Simulation summary

With RPBE//rev-vdW-DF2, we obtain for the reaction RuO(Cp)* → Ru(Cp)* + O* on Ru(10-15) (remark: this method puts whole depositions too far uphill) a ΔE of reaction with adsorbates at infinite separation of -0.80 eV. Calculations on the elementary step BCl(ads) + H(ads) → HCl(ads) + B(ads) on Cu(111) with RPBE//rev-vdW-DF2 (remark: not checked against measurements) yield a ΔE of reaction with adsorbates at infinite separation of 2.12 eV. Calculations on the reaction NH3* + Cl* → NH2* + HCl* on Mo(110) precovered with 8.9 Cl per nm² (1.12 nm² cell) with RPBE//rev-vdW-DF2 (remark: not checked against measurements; the layer rearranges into a higher form than its reference, and a lower one may exist) yield a ΔE of reaction with adsorbates at infinite separation of -0.01 eV. Calculations on the reaction N(CH3)2* → CH3NCH2* + H* on Ni/Si-terminated NiSi(111) with r2SCAN+rVV10//rev-vdW-DF2 (remark: not checked against measurements) yield a ΔE of reaction with adsorbates at infinite separation of -0.76 eV.